Computed values

crystal, space group, theory, result
InAlS2, C2/m, r2SCAN+rVV10, C44 11.3 GPa; C55 26.9 GPa; C66 9.3 GPa; C15 -13.6 GPa; C25 -3.5 GPa; C35 -15.1 GPa
BaAgPuS3, Cmcm, r2SCAN+rVV10, n(Ag 4d) per atom summed over filled states 9.7; barycentre of the filled part of the Ag 4d band referenced to the valence band edge E_v -4.94 eV; n(Ba 5p) per atom summed over filled states 6.0; barycentre of the filled part of the Ba 5p band referenced to the valence band edge E_v -13.59 eV; n(Pu 6d) per atom summed over filled states 2.2; n(Pu 5f) per atom summed over filled states 5.3